With PBEsol, we obtain for a neutral missing Se atom (next to 1 Mg, 3 Pb and 2 Sn) in MgPb2SnSe4 in P-1, #2 (supercell size: 32 atoms, reference: pure elements) a formation energy E_f of 2.26 eV.
Calculations on a neutral missing Zn atom (site 1 of 2) in Ca5AuZn4 in P4/mmm, #123 (supercell size: 40 atoms, reference: pure elements) with PBEsol yield a formation energy E_f of 0.74 eV.
With HSE06+D3(BJ), we obtain for a neutral missing W atom (site 3 of 3) in W3VS7Te in P3m1, #156 (supercell size: 36 atoms, reference: pure elements) (remark: doubtful: it includes the strain energy of another functional's geometry) a formation energy E_f of 6.61 eV.
With PBEsol, we obtain for a neutral missing La atom in La3HfSb5 in P63/mcm, #193 (supercell size: 36 atoms, reference: pure elements) (remark: doubtful) a formation energy E_f of 4.03 eV.
With BEEF-vdW, we obtain for a neutral Zr vacancy (17-fold site) in Zr5Pb3P in P63/mcm (36-atom cell, from the pure elements) (remark: doubtful: it includes the strain energy of another functional's geometry) a formation energy E_f of 2.33 eV.
Calculations on a neutral missing Ca atom in Ca2LuSbO6 in R-3, #148 (supercell size: 40 atoms, reference: pure elements) with r2SCAN+D3(BJ)-ATM yield a formation energy E_f of 9.89 eV.
Calculations on a neutral missing Ra atom in RaSr2F6 in I4/mmm, #139 (supercell size: 36 atoms, reference: pure elements) with rMS-RPBEl (remark: doubtful: it includes the strain energy of another functional's geometry) yield a formation energy E_f of 12.39 eV.
With LDA, we obtain for a neutral missing S atom (site 5 of 6) in Hg2Zn5S6Te in R3m, #160 (supercell size: 42 atoms, reference: pure elements) (remark: doubtful: it includes the strain energy of another functional's geometry) a formation energy E_f of 4.40 eV.
With PET-OMAD-S (machine-learned potential), we obtain for a neutral missing Cu atom in CaMg2Cu4 in I4/mmm, #139 (supercell size: 28 atoms, reference: pure elements) a formation energy E_f of 0.57 eV.
Calculations on a neutral Au vacancy in AuNiSb in F-43m (24-atom cell, from the pure elements) with PET-OMAD-S (machine-learned potential) yield a formation energy E_f of 0.64 eV.
With rVV10, we obtain for a neutral S vacancy (next to 1 Pt and 2 Ti) in TiPtS2Se2 in Pm (24-atom cell, from the pure elements) (remark: doubtful: the cells may differ in a second way, such as a distortion that only some of them made, so their differences needn't come from the stated change) a formation energy E_f of 1.51 eV.
Calculations on a neutral missing Ca atom in CaMn2NAs in Cmcm, #63 (supercell size: 30 atoms, reference: pure elements) with r2SCAN+rVV10 yield a formation energy E_f of 4.69 eV.
Calculations on a neutral B interstitial defect in Mg6ZnGa in C2/m, #12 (supercell size: 32 atoms, reference: pure elements) with HSE06 (remark: doubtful: it includes the strain energy of another functional's geometry) yield a formation energy E_f of 1.05 eV.
Calculations on a neutral missing Ga atom (site 3 of 6) in Ga6AlP6As in R3m, #160 (supercell size: 42 atoms, reference: pure elements) with PBEsol yield a formation energy E_f of 3.96 eV.
Calculations on a neutral As-on-Zn antisite in La2CdZnAs2O2 in P-4m2 (32-atom cell, from the pure elements) with r2SCAN+D3(BJ)-ATM (remark: doubtful: it includes the strain energy of another functional's geometry) yield a formation energy E_f of 2.52 eV.
With PET-OMat-S+D3(BJ) (machine-learned potential), we obtain for a neutral Cs self-interstitial in CsTiTe2 in C2/c, #15 (supercell size: 32 atoms, reference: pure elements) a formation energy E_f of 0.37 eV.